Computed values

formula, space group, case, theory, remark, result
Ge2PBr, -, "free-standing 2D crystal, ε = +2.4% along the shortest lattice translation, zero transverse strain", PET-OMat-S (machine-learned potential), -, elastic strain energy 2.969 meV/atom; 2D uniaxial stress σ (positive in tension) 1.746 N/m
orthorhombic SnPb2SiGe4, Amm2, "(010) in-plane biaxial strain of +1.5%, no out-of-plane cell relaxation", SevenNet-l3i5 (machine-learned potential), -, elastic strain energy 4.775 meV/atom; avg. in-plane stress (+ = tension) 1.682 GPa
monoclinic BaNi2As2, C2/m, -1% isotropic strain within the (001) plane, CHGNet 0.3.0 (machine-learned potential), -, elastic strain energy 0.890 meV/atom; avg. in-plane stress (+ = tension) -0.705 GPa
AgLiClBr, P3m1, +3% biaxial strain in the (10-10) plane, PBE, -, elastic strain energy 3.822 meV/atom; avg. in-plane stress (+ = tension) 0.866 GPa
tetragonal BaTiO3, P4mm, +1% uniaxial strain along [100], MACE-MPA-0 (machine-learned potential), -, elastic strain energy 0.736 meV/atom; axial stress under uniaxial loading (tensile positive) 1.759 GPa
rhombohedral AuIn2Sn2Sb, R3m, +2.4% isotropic strain within the (0001) plane, rev-vdW-DF2, doubtful, elastic strain energy 3.832 meV/atom
trigonal Co3Cu, P-3m1, +0.75% isotropic strain within the (11-20) plane, MEAM (force field), -, elastic strain energy 1.239 meV/atom; avg. in-plane stress (+ = tension) 2.329 GPa
tetragonal CaSrTi2O6, P4mm, +3% isotropic strain within the (001) plane, rigid-ion Morse (force field), doubtful, elastic strain energy 16.93 meV/atom; avg. in-plane stress (+ = tension) 7.325 GPa
hexagonal Be2Hf2AlSb, P-6m2, +0.8% isotropic strain within the (0001) plane, PET-OMAD-S (machine-learned potential), -, elastic strain energy 0.718 meV/atom; avg. in-plane stress (+ = tension) 0.540 GPa
zincblende CdTe, F-43m, uniaxial strain ε = +0.5% along [111], PBE, -, elastic strain energy 0.135 meV/atom; axial stress under uniaxial loading (tensile positive) 0.232 GPa
trigonal W2MoN3, P3m1, -2% isotropic strain within the (0001) plane, PBE, doubtful, elastic strain energy 13.40 meV/atom
cubic KNbO3, -, -2% isotropic strain within the (001) plane, PBEsol, -, elastic strain energy 16.27 meV/atom; avg. in-plane stress (+ = tension) -10.45 GPa